DFT results

Formula	Space group	System	Method	Remark	Defect formation enthalpy ΔH_f [eV]
Zr2TaSe5Te	P1	neutral Ta interstitial, 36-atom cell, from the pure elements	MACE-MPA-0 (machine-learned potential)	doubtful: it includes the strain energy of another functional's geometry	0.21